Simulation summary

* Ge2PBr (space group Pmn21): rev-vdW-DF2 lattice parameter a 3.768 Å, cell length b 11.03 Å, c 4.511 Å, theoretical density 4.537 g/cm3, mean nearest-neighbour distance 2.501 Å, mean spacing of neighbouring layers 11.03 Å
* monoclinic HfZrTi2O8 (space group No. 3): PBEsol lattice parameter a 5.468 Å, cell length b 5.481 Å, c 5.745 Å, theoretical density 5.390 g/cm3, mean nearest-neighbour distance 1.946 Å, angle between the a and c axes of the conventional cell 118.0 deg